Calculated properties

When the point defect H_i in Be2Ge2As3P [C2, #5] (Δμ at the growth limit of lowest defect ΔHf) is calculated with r²SCAN with HSE06 band edges, the defect formation energy E^f for a mid-gap Fermi level is 1.99 eV. We ran r²SCAN with HSE06 band edges on the point defect F_S in Bi2Sr2O2S3 [C2/m, #12] (crystallographic site 4i, (x, y, z) = (0.37, 0, 0.29)) (remark: further charges may be stable) and found that its emission bandwidth at 300 K for hole capture by a center of charge -1 is 0.46 eV. We ran r²SCAN with HSE06 band edges on the point defect N_O in PdZnLa2O6 [P21/c, #14] (crystallographic site 4e, x/a = 0.26, y/b = 0.71, z/c = 0.04) and found that its donor level (+/0) above Ev is 1.34 eV, its donor level (+/0) below Ec is 1.59 eV, its acceptor level (0/−) above Ev is 2.01 eV and its acceptor level (0/−) below Ec is 0.93 eV. When the point defect Mg_In in AlIn3Sb4 [P-43m, #215] (Δμ at the growth limit of lowest defect ΔHf) is calculated with r²SCAN+rVV10 with HSE06 band edges, the E_form at the VBM (q = 0) is 0.70 eV and the E_form at the VBM (q = -1) is 0.72 eV. When a (001) slab of Ge7Si25 [P1, #1] (Ge2Si2 termination above 4 Si, from the bulk band edges) is calculated with r2SCAN, the electron affinity is 4.14 eV. We ran r²SCAN on a learned potential's paths on Ru migration by the interstitial mechanism in FeSi-type RuSi [P213] (path: the easiest) and found that its barrier height for migration is 1.01 eV. When the point defect V_S in ZnHgS2 [P-4m2, #115] is calculated with DD-RSH-CAM (remark: further charges may be stable), the transition level (2+/0) above Ev is 1.03 eV and the transition level (2+/0) below Ec is 0.89 eV. We ran r2SCAN on a (0001) slab of CuTmGe [P63/mmc, #194] (half a layer of Tm termination above CuGe) and found that its vacuum work function is 2.29 eV. When the point defect S_P in RuSi4P4 [P1, #1] (site 1a: 0.16 0.02 0.32) is calculated with r²SCAN with HSE06 band edges (remark: further charges may be stable), the emission bandwidth at 300 K for hole capture by a center of charge -1 is 0.34 eV. We ran r²SCAN with HSE06 band edges on the point defect C_O in W2Sr3O9 [C2/c, #15] (site (0.24, 0.43, 0.26), multiplicity 8, Wyckoff letter f) and found that its unpaired-electron count n_unp at a net charge of +4 is 0.00, its unpaired-electron count n_unp at a net charge of +2 is 0.00, its unpaired-electron count n_unp at a net charge of +1 is 1, its unpaired-electron count n_unp at a net charge of 0 is 0.00 and its unpaired-electron count n_unp at a net charge of -2 is 0.00. When Sn on K's site in KSnO(PO4) [Pna21] (site 4a at 0.13 0.78 0.26) is calculated with r²SCAN with HSE06 band edges (remark: further charges may be stable), the triple donor level (3+/2+) above Ev is 0.05 eV, the triple donor level (3+/2+) below Ec is 5.14 eV, the double donor level (2+/+) above Ev is 0.72 eV and the double donor level (2+/+) below Ec is 4.46 eV. When a (100) slab of manganese disilicide (MnSi2) [P4/mmm, #123] (half a layer of Si termination above Mn) is calculated with r2SCAN, the outward shift δz of outer Si atoms with respect to mid-slab is -0.17 angstrom.